{"formula": "monoclinic Ge1 S1 Se1", "sg": "C2/c, monoclinic", "xc": "DD-r²SCANH with spin-orbit coupling", "excess of the least direct gap over the band gap by DD-r2SCANH [eV]": 0.20}
{"formula": "TlCuO2", "sg": "Cmcm", "xc": "r²SCAN+rVV10", "net magnetic moment [μB per atom]": 0.00}